DFT results

## WZr4TiN6 (P4mm)
PET-OMat-S (machine-learned potential) results
V/N: 11.5 A^3/atom